DFT results

monoclinic O2Zr, V(Zr) center, charge -1, spin 1/2, about C1 symmetry, nucleus: Zr with 7 O at 2.06 to 2.28 Å, 5.8 Å from the atom with the most spin by HSE06 (remark: the state is in doubt; the isotropic part is numerically unsure by about 3 MHz; the isotropic part lacks core polarization) => smallest-magnitude principal value of the ⁹¹Zr hyperfine tensor -0.54 MHz, ⁹¹Zr principal hyperfine coupling constant of intermediate magnitude -0.57 MHz, zirconium-91 principal hyperfine coupling (largest in magnitude) -0.88 MHz